First-principles data

Zn5In2S8 (I-4m2) by DFT-r2SCAN → electron effective mass m* 0.21 m_e